{"formula": "K4CuTeO6", "sg": "P-1", "xc": "r2SCAN+U", "remark": "the magnetic order is undecided", "net magnetization [μB per atom]": 0.00}
{"formula": "Cu3 P1 Se4", "sg": "I-42m", "xc": "r²SCAN", "net magnetization [μB per atom]": 0.00}
{"formula": "Ba5Nb4O15", "sg": "P-3m1", "case": "gap: own, wavelength: 589, thickness: 500", "xc": "r2SCAN with independent particles and r2SCANh's gap, at 589 nm", "sub-direct-gap refractive index n(589 nm)": 2.20, "birefringence at 589 nm (if below the direct band gap)": 0.109}
{"formula": "As1 I1 O5", "sg": "C2/c", "xc": "HSE06", "calculated direct band gap [eV]": 3.41, "volumetric mass density [g/cm³]": 5.68, "energy above the convex hull of competing phases [meV per atom]": 189}
{"formula": "In2BiSe (indium bismuth selenide)", "sg": "P21/c", "xc": "r2SCAN+rVV10", "volumetric mass density [g/cm³]": 6.66, "energy above the convex hull of competing phases [meV per atom]": 142, "atomization energy per atom [eV per atom]": 2.84}
{"formula": "Y4GeS3", "sg": "R-3m", "xc": "r²SCAN", "volumetric mass density [g/cm³]": 4.86, "energy above the convex hull of competing phases [meV per atom]": 61, "atomization energy per atom [eV per atom]": 5.63, "density of states at the Fermi energy [per eV per atom]": 0.26}
{"formula": "Ba3Ga2O6 (barium gallium oxide)", "sg": "Cmc21", "case": "without spin polarization", "xc": "r²SCAN", "atomic volume [Å³/atom]": 16.8}
{"formula": "Zr-Pd compound ZrPd", "sg": "Cmcm", "case": "(001) surface plane", "xc": "r2SCAN+rVV10", "work function φ [eV]": 4.03}
{"formula": "S1 Sc2 Si1", "sg": "I41/amd", "xc": "Meep, on r2SCAN", "wire grid polarizer contrast ratio at 193 nm [dB]": 23.8, "transmission of the wire grid at 193 nm [%]": 28}
{"formula": "MgHf4N5", "sg": "C2/m", "case": "(101) surface", "xc": "r²SCAN", "work function φ [eV]": 1.93}
{"formula": "Ca3Pt4Zn7", "sg": "C2/m", "xc": "r²SCAN", "net magnetization [μB per atom]": 0.00}
{"formula": "Ag1 Cu1 Ga2 Se2 Te2", "sg": "C2", "xc": "r2SCAN+rVV10", "volumetric mass density [g/cm³]": 5.86, "energy above the convex hull of competing phases [meV per atom]": 34, "atomization energy per atom [eV per atom]": 3.37}
{"formula": "Ag1 B1 Hg2 S4", "sg": "Pmn21", "xc": "Slack's formula on r2SCAN's elastic constants", "κ_lat at 300 K from Slack's equation [W/m-K]": 0.8}
{"formula": "N4 S4", "sg": "I-42m", "xc": "r²SCAN", "bulk modulus B [GPa]": 4}
{"formula": "CdSe (cadmium selenide)", "sg": "P63mc", "case": "(11-20) surface plane", "xc": "r²SCAN", "IP [eV]": 5.99, "lab value": "CdSe (wurtzite, P63mc): ionisation energy = 6.5 eV"}
{"formula": "NdBiO2Cl2", "sg": "P4mm", "case": "(100) surface", "xc": "r²SCAN", "surface energy [J m-2]": 0.78}
{"formula": "W3P (tungsten phosphide)", "sg": "I-42m", "xc": "r²SCAN", "heat of formation [eV per atom]": -0.11}
{"formula": "YZr3N4 (yttrium zirconium nitride)", "sg": "Pm-3m", "xc": "isotropic Eliashberg theory in PBEsol", "superconducting transition temperature from isotropic Eliashberg theory [K]": 5.1}
{"formula": "ScSbSe3", "sg": "R3m", "xc": "r2SCAN+rVV10", "volumetric mass density [g/cm³]": 5.26, "energy above the convex hull of competing phases [meV per atom]": 41, "atomization energy per atom [eV per atom]": 4.11}
{"formula": "Be1 Cu1 In1 Se4 Zn1", "sg": "I-4", "xc": "r2SCAN+rVV10", "net magnetization [μB per atom]": 0.00}
{"formula": "SrNb2O6", "sg": "P21/c", "xc": "r²SCAN", "BTE-calculated LTC along the a axis at 300 K using r2SCAN [W/m-K]": 5.08, "component of the lattice thermal conductivity tensor along b at 300 K (DFT-r2SCAN, BTE) [W/m-K]": 3.58, "κL along c at 300 K (r2SCAN-BTE) [W/m-K]": 3.56, "phonon mean free path at 50% cumulative lattice thermal conductivity at 300 K (BTE, r2SCAN) [nm]": 22.0, "isotopically pure average lattice thermal conductivity at 300 K (r2SCAN, BTE) [W/m-K]": 4.08, "4-phonon to total scattering rate ratio for heat-carrying modes (phonon BTE, r2SCAN, 300 K) [%]": 4.1}
{"formula": "Mg2ZnTe3 (magnesium zinc telluride)", "sg": "Cc", "xc": "Boltzmann equation in r2SCAN+rVV10", "max-to-min anisotropy ratio of the phonon thermal conductivity at 300 K from r²SCAN BTE calculations": 1.14, "lattice thermal conductivity along the least conductive direction at 300 K (BTE, r2SCAN) [W/m-K]": 9.39, "mean relative spectral width of the phonon modes at 300 K from Boltzmann transport theory at the r²SCAN level [%]": 0.90, "isotropically averaged lattice contribution to the thermal conductivity at 300 K (vdW-corrected r2SCAN) [W/m-K]": 9.97}
{"formula": "Sr4Nb2O9 (strontium niobium oxide)", "sg": "P-3c1", "xc": "DD-r2SCANH with spin-orbit coupling", "calculated bandgap energy [eV]": 6.66}
{"formula": "Ge1 S1 Sc2", "sg": "R-3m", "xc": "r2SCAN, with independent particles", "extinction coefficient k of the film at 193 nm": 1.92, "thin-film refractive index (n) at λ = 193 nm": 1.71}